Calculations on gaseous SeH(NMe2)⁺ (doublet, cation of: (dimethylamido)hydridoselenium) with ωB97X-D3(BJ) yield a Se Hirshfeld charge of 0.42 e, a Hirshfeld charge of the lone H atom attached to the central Se atom of 0.10 e, a sum of Hirshfeld atomic charges in the dimethylamido ligand of 0.47 e, an unpaired spin population on selenium from Hirshfeld analysis of 0.39, a Hirshfeld spin population of the monatomic H ligand on the central Se of 0.01 and an integrated spin density on the dimethylamido moiety (Hirshfeld partitioning) of 0.60.

Calculations on CH₃Cl* → CH₃* + Cl* on the N-terminated ε-TaN(101̄1) surface with rev-vdW-DF2 (remark: this method missed its lab check) yield an activation energy from the adsorbed reactant of 0.24 eV and a TS energy vs. gas-phase reactant of -0.89 eV.

With r2SCAN-D4//PBE0-D3(BJ), we obtain for the gas-phase reaction Zr(OMe)4 + NH3 → Zr(NH2)(OMe)3 + MeOH (remark: not checked against measurements) a reaction enthalpy ΔHr at T = 298 K of 78.6 kJ/mol.

Calculations on SiH3Cl adsorbed on H-passivated Ge(100)-2×1 with each dimer atom bonded to one H (1.28 nm² periodic slab model) with ωB97M-V//r2SCAN+rVV10 (remark: not checked against measurements) yield a molecular adsorption energy (negative if bound) of -0.35 eV.

With r2SCAN + T-matrix and Boltzmann transport, we obtain for interstitial As (Asᵢ) in cubic diamond (C) (charge state +2, 1 unpaired electron, free-carrier scattering neglected, defect concentration 1 × 10²⁰ cm⁻³) (remark: this method missed its lab check on dopants that give free carriers; leaves out scattering by the defect's spin or reorientation) a lattice contribution to thermal conductivity at room temperature including boundary scattering with Lb = 20 nm of 54.8 W/m-K, a lattice contribution to thermal conductivity at room temperature including boundary scattering with Lb = 100 nm of 123 W/m-K and a lattice contribution to thermal conductivity at room temperature including boundary scattering with Lb = 1000 nm of 197 W/m-K.

With r2SCAN+rVV10, we obtain for the reaction SiH3CH3(g) → SiH2CH3* + H* (dissociative adsorption) at two neighbouring top atoms (bare Si and bare Si) on hydrogen-passivated silicon (111) surface outside the reaction site (1.15 nm² simulation cell) a d(Si-Si) of the new bond, product of 2.35 Å and a bond distance of the new H-Si bond in the product state of 1.49 Å.

With r2SCAN+rVV10, we obtain for the reaction As-Se + H2O → As-OH + H-Se of one molecule with one As-Se bond in amorphous As2Se3 (lowest found in a search over such bonds) (remark: this method missed its lab check on reaction energies; a learned potential made the glass; includes a lasting rearrangement of the glass) a net reaction energy E_rxn (reference: molecule in vacuum and empty glass matrix, negative values favorable) of 0.23 eV.

With optB88-vdW//r2SCAN+rVV10, we obtain for the reaction Ru(dmpd)2 → C14H21Ru* + H* (by C-H scission; Ru(dmpd)2 = bis(2,4-dimethylpentadienyl)ruthenium) at a full inhibitor layer of (dimethylamino)trimethylsilane (bound by SiMe3(NMe2) → SiC5H14N* + ½ H2; 1.9 per nm²), less one molecule per cell, on bare Ru(0001) (1.57 nm² cell) (remark: not checked against measurements; the inhibitors move aside, over an unknown barrier) an ETS − E(separated reactants) of -1.53 eV, a transition-state energy relative to the adsorbed state of 0.10 eV, a shift of the transition-state energy by the inhibitor, inhibited less uninhibited surface, each at its best site of 1.07 eV and an adsorbed-product state energy with respect to the isolated reactants of -2.19 eV.